{"formula": "the reaction Si2H6* → SiH3SiH2* + H* on Ru(0001) precovered with 2.5 acac per nm²", "case": "1.59 nm² cell, acac: acetylacetonate", "xc": "harmonic transition-state theory on RPBE//rev-vdW-DF2", "remark": "any barrier to entering the layer is left out", "log₁₀ of the reaction probability per gas-surface collision at 300 °C, without blocking by the layer": 0.0}